DFT results

| Crystal | Space group | System | Theory | Remark | Defect formation enthalpy ΔH_f [eV] |
|---|---|---|---|---|---|
| Mg2Pt6B | Fm-3m | neutral magnesium-on-platinum antisite, 36-atom simulation cell, with respect to the elemental phases | HSE06 | doubtful: it includes the strain energy of another functional's geometry | -1.00 |